Calculated properties

Task: estimate the DFT (r2SCAN) result for Tl12Si5O16 (space group I-43m).
Answer: average volume per atom 18.7 Å3/atom